DFT results

With HSE06-D3(BJ)//r2SCAN+rVV10, we obtain for the reaction O-H* + Hf(NMe2)4 → O-Hf(NMe2)3* + HNMe2 (Hf(NMe2)4 = tetrakis(dimethylamido)hafnium) at a full inhibitor layer of benzoic acid (bound by PhCOOH + OH* → C7H5O2* + H2O; 5.0 per nm²), less one molecule per cell, on OH-terminated amorphous HfO2 (6.7 OH nm⁻²) (lateral cell area: 1.19 nm²) (remark: not checked against measurements; a surface atom is drawn up, over an unknown barrier; includes a rearrangement of the surface; one patch of a glass that a learned potential made; other bonds change too; the inhibitors move aside, over an unknown barrier) a reaction energy (from the separated reactants to the separated products) of 0.69 eV. With optB88-vdW//r2SCAN+rVV10, we obtain for the reaction O-H* + HfCl4 → O-HfCl3* + HCl at a full inhibitor layer of 3-hexyne (bound by hexyne + H* → C6H11*; 3.1 per nm²), less one molecule per cell, on TiN(111) covered by a complete O layer continuing the N sublattice, with H on one third of the O atoms (lateral cell area: 1.62 nm²) (remark: not checked against measurements) a reaction energy (from the separated reactants to the adsorbed products) of -0.79 eV and a reaction energy (from the separated reactants to the separated products) of -0.36 eV. With optB88-vdW//r2SCAN+rVV10, we obtain for the reaction HfCl4 → HfCl3* + Cl* at a full inhibitor layer of FC6H4NH2 (bound by FC6H4NH2 → C6H5NF* + ½ H2; 5.4 per nm²), less one molecule per cell, on Cu (111), bare (lateral cell area: 1.48 nm²) (remark: not checked against measurements; the inhibitors move aside, over an unknown barrier) a reaction energy (from the separated reactants to the adsorbed products) of 0.34 eV. Calculations on the reaction O-H* + HfCp(NMe2)3 → O-Hf(C5H5)(NMe2)2* + HNMe2 (HfCp(NMe2)3 = (cyclopentadienyl)tris(dimethylamido)hafnium) on α-cristobalite SiO2(101) with 4.9 single silanols per nm² (1.63 nm² cell) with ωB97M-V//r2SCAN+rVV10 (remark: not checked against measurements) yield a reaction energy (from the separated reactants to the adsorbed products) of -2.37 eV, a reaction energy (from the separated reactants to the separated products) of -1.59 eV and a desorption energy of the gaseous product of 0.78 eV. Calculations on the reaction C3H8ClSi* + H2O → SiMe3Cl + OH* at a full inhibitor layer of chlorotrimethylsilane (bound by SiMe3Cl → SiC3H8Cl* + ½ H2; 2.5 per nm²) on Ru (0001), bare (lateral cell area: 1.57 nm²) with r2SCAN+rVV10 (remark: this method missed its lab check on layers' densities and losses; some of the layer's molecules broke further as it was packed) yield a reaction energy (from the separated reactants to the separated products, with the surface annealed) of -0.66 eV. With optB88-vdW//r2SCAN+rVV10, we obtain for the reaction N-H* + Ru(dmbd)(CO)3 → N-Ru(CO)3(dmbd·H)* (Ru(dmbd)(CO)3 = tricarbonyl(2,3-dimethylbutadiene)ruthenium) on Si(100)-2×1 fully covered by H–Si–Si–NH2 dimers with the same orientation along the row (lateral cell area: 1.18 nm²) (remark: not checked against measurements) a reaction energy (from the separated reactants to the adsorbed products) of 0.32 eV.